a free-standing (001) film of 6 cation layers cut from non-polar orthorhombic (Pbcn) ZrO2, indexed on a 5.0 × 5.6 × 5.2 Å cell, bare; r²SCAN+rVV10 (remark: not checked against measurements); E(parent bulk) − E(monoclinic P21/c bulk) 142.5 meV per cation
free-standing HfO2 slab (parent phase: polar orthorhombic Pca21, orientation: (001), cation layers: 6), polar direction [001], H2O taken up on top and bottom (4 each per 26 Å² cell), faces identified by the polarization of the freshly cut slab; LDA on r²SCAN+rVV10 geometries (remark: not checked against measurements); E(parent bulk) − E(monoclinic P21/c bulk) 48.6 meV per cation
a free-standing (001) film of 6 cation layers cut from polar orthorhombic (Pca21) Hf0.5Zr0.5O2, polar axis c, Hf and Zr in alternate planes, with 2 NH3 taken up on each face per 26 Å² cell, faces named by its polarization as cut; r²SCAN on r²SCAN+rVV10 geometries (remark: not checked against measurements); E(parent bulk) − E(monoclinic P21/c bulk) 55.3 meV per cation